BeCd2Se3 (space group P3m1) / r2SCAN meta-GGA / cell volume per atom 24.8 A^3/atom
NbV (space group Cmmm) / PET-OMAD-S (machine-learned potential) (remark: without LO-TO splitting) / top zone-centre optical mode 222 1/cm
K3TaTe4 (space group I-43m) / r2SCAN meta-GGA / directional harmonic mean hole mass ⟨1/mh*⟩⁻¹ 0.712 m₀
CsK2InCl6 (space group R3), -2% biaxial strain in the (0001) plane / r2SCAN meta-GGA / lowest Γ-point phonon frequency excluding acoustic modes (imaginary reported as negative) 37.02 1/cm / mean high-frequency relative permittivity 2.414 / static refractive index n(0) averaged over directions 1.554 / refractive index difference ne − no 0.000
FeMgF6 (space group R-3), biaxially strained by +0.8% in the (0001) plane / DFT (PBEsol) (remark: doubtful: two programs disagree under PBEsol) / average DOS within approximately ±0.2 eV of the Fermi level 0.561 states/eV per atom / spin polarisation near the Fermi level 99.36 %
CdGaSbSe (space group R3m) / PBEsol+D3 (remark: doubtful: the gap is so narrow that the bands may be crossed or inverted) / computed minimum vertical band gap 0.093 eV
CaRuCdH6 (space group Cm) / r2SCAN meta-GGA / lowest Γ-point phonon frequency excluding acoustic modes (imaginary reported as negative) 83.72 1/cm / mean high-frequency relative permittivity 5.405 / static refractive index n(0) averaged over directions 2.325
ZrAu2Ga (space group Fm-3m) / HSE06 hybrid DFT / E_form -0.48 eV/atom
Ru2RhAl3 (space group Cmmm) / PET-OMat-S (machine-learned potential) (remark: without LO-TO splitting) / top zone-centre optical mode 334 1/cm
magnesium germanium nitride (MgGeN2) (space group R-3m) / HSE06 hybrid DFT / electron effective mass m* 0.22 m₀
Mo2V3 (space group R-3m), -0.75% axial strain in the [0001] direction / WC / average DOS within approximately ±0.2 eV of the Fermi level 0.878 states/eV per atom
ZrInZn2 (space group P4/mmm) / r2SCAN meta-GGA / cell volume per atom 18.1 A^3/atom